a free-standing (110) film of 6 cation layers cut from tetragonal (P42/nmc) HfO2, indexed on a 3.6 × 3.6 × 5.2 Å cell, at -3% biaxial strain, bare by r2SCAN+rVV10 (remark: not checked against measurements) → parent-crystal energy at the film's strain, referenced to the bulk monoclinic P21/c phase at zero strain 225.2 meV per cation
isolated slab with 8 metal-atom layers built from bulk ferroelectric Pca21 Hf0.5Zr0.5O2 in the (011) orientation, polar axis c, Hf and Zr in alternate planes, at +3% biaxial strain, bare, faces named by its polarization as cut by r2SCAN on r2SCAN+rVV10 geometries (remark: not checked against measurements) → parent-crystal energy at the film's strain, referenced to the bulk monoclinic P21/c phase at zero strain 106.9 meV per cation
free-standing ZrO2 slab (parent phase: non-polar orthorhombic Pbcn, orientation: (100), cation layers: 6), indexed on a 5.0 × 5.6 × 5.2 Å cell, at +1.5% biaxial strain, bare by r2SCAN+rVV10 (remark: not checked against measurements) → parent-crystal energy at the film's strain, referenced to the bulk monoclinic P21/c phase at zero strain 145.5 meV per cation